Formula  Symmetry  System  Theory  Mean LTC at 300 K (phonon Boltzmann equation, machine-learned force field) [W/m-K]  BTE-calculated κ$_{latt}$ in the direction of easiest heat flow at 300 K (ML interatomic potential) [W/m-K]  Phonon thermal conductivity κ$_{ph}$ in the direction where it is lowest, from the Boltzmann equation with an ML potential at 300 K [W/m-K]  max/min LTC anisotropy at 300 K (MLIP-BTE)  Isotropic average of κ$_{l}$ at 300 K in the absence of isotopic disorder (MLFF-based Boltzmann transport calculation) [W/m-K]  Average phonon linewidth as a percentage of frequency at 300 K from a BTE calculation with a machine learning potential (MLP) [%]
Cd2Ga4SnGeP8  P-42m  temperature: 300  Boltzmann equation in PET-MAD, on a structure that the potential relaxed and DFT didn't  20.48  21.62  18.20  1.19  22.95  0.45
AlBeAsPo  Pmm2, No. 25  temperature: 300  Boltzmann equation in PET-MAD, on a structure that the potential relaxed and DFT didn't  42.01  52.27  32.54  1.61  42.01  0.40
BaW6Br3Cl11  R3  temperature: 300  Boltzmann equation in PET-MAD, on a structure that the potential relaxed and DFT didn't  0.35  0.38  0.28  1.37  0.35  3.19
BaSrMnUO6  P21  temperature: 300  Boltzmann equation in PET-OMat, on a structure that the potential relaxed and DFT didn't  1.82  1.92  1.65  1.17  1.82  4.32